Ta at the Σ9 (221)[1-10] symmetric tilt grain boundary in fcc Cu, one solute atom per 0.77 nm² by DFT (r2SCAN) (remark: this method missed its lab check) → segregation energy from a substitutional site in bulk Cu (negative if bound) (most stable site) -0.31 eV
Zn at the coincidence interface of Cu(111) with two sheets of graphene, one solute atom per 0.66 nm², matched at 12:13 surface cells, rotated by 16.1°, graphene strained by -1.5% and -1.5% by rev-vdW-DF2 (remark: not checked against measurements; an idealized interface, with no sites tried inside the graphene) → segregation energy from a substitutional site in bulk Cu (negative if bound) (most stable site) -0.19 eV
Al at the coincidence-lattice interface between Cu(111) and Si-terminated 3C-SiC(111), substituting on the most open Cu site, one solute atom per 0.72 nm², matched at 13:9 surface cells, rotated by 13.9°, SiC strained by -1.4% and -1.4% by DFT (r2SCAN) (remark: not checked against measurements; an idealized interface, with no sites tried inside the SiC) → segregation energy from a substitutional site in bulk Cu (negative if bound) 0.18 eV
Mn-segregated Cu(111)/wz-AlN(000-1) coincidence interface, N-terminated, substituting on the most open Cu site, one solute atom per 0.72 nm², matched at 13:9 surface cells, rotated by 13.9°, AlN strained by -2.2% and -2.2% by DFT (r2SCAN) (remark: not checked against measurements; an idealized interface, with no sites tried inside the AlN) → segregation energy from a substitutional site in bulk Cu (negative if bound) -0.81 eV
Al at the coincidence-site-lattice (CSL) interface of Cu(111) and trigonal Ta2N(0001) with Ta termination, one solute atom per 0.72 nm², matched at 13:9 surface cells, rotated by 13.9°, Ta2N strained by -1.2% and -1.2% by DFT (PBEsol) (remark: not checked against measurements; an idealized interface, with no sites tried inside the Ta2N) → segregation energy from a substitutional site in bulk Cu (negative if bound) (most stable site) -0.06 eV
Mg segregant at the O-terminated Cu(111)/SiO2(0001) coincidence interface (SiO2 as α-quartz), one solute atom per 0.66 nm², matched at 4:1 surface cells, rotated by 0°, SiO2 strained by 2.8% and 2.8% by DFT (PBEsol) (remark: not checked against measurements; an idealized interface, with no sites tried inside the SiO2) → segregation energy from a substitutional site in bulk Cu (negative if bound) (most stable site) -3.00 eV
Sn at the coincidence interface of Cu(111) with N-terminated TiN(111), one solute atom per 0.66 nm², matched at 4:3 surface cells, rotated by 30°, TiN strained by -2.4% and -2.4% by RPBE (remark: not checked against measurements; an idealized interface, with no sites tried inside the TiN) → segregation energy from a substitutional site in bulk Cu (negative if bound) (most stable site) 0.00 eV
Ta solute at the CSL-matched Cu(111)‖Ru(0001) interface, substituting for Cu 3.2 Å from the interface plane, one solute atom per 0.72 nm², matched at 13:12 surface cells, rotated by 16.1°, Ru strained by -2.7% and -2.7% by DFT (r2SCAN) (remark: not checked against measurements; an idealized interface, with no sites tried inside the Ru) → segregation energy from a substitutional site in bulk Cu (negative if bound) -0.31 eV